Within r2SCAN+rVV10, orthorhombic Ti4MgN5 (Immm) is found to have a net magnetic moment μ of 0.00 μ_B/atom.
The point defect Ag_i in hexagonal CdTe was studied in r2SCAN+rVV10 (remark: may include the filling of a band), where its Eb of one added Ag atom equals -1.66 eV.
Within DFT (r2SCAN), a rhombohedral ZnMgTeSe(11-20) slab (R3m) (remark: on (11−20), next to Te and Zn) is found to have an Ea(H2* dissociation, r2SCAN) of 1.40 eV, a r2SCAN E_act for surface dissociation of H2 (gas-phase initial state) of 1.277 eV, a final-state energy for H2 dissociation onto adjacent sites (r2SCAN) of 1.17 eV and a r2SCAN saddle-point energy for H2 dissociation of 1.28 eV.
Within DFT (r2SCAN), Pd3Bi2As (Cmc21) is found to have an enthalpy of formation of -0.31 eV atom⁻¹.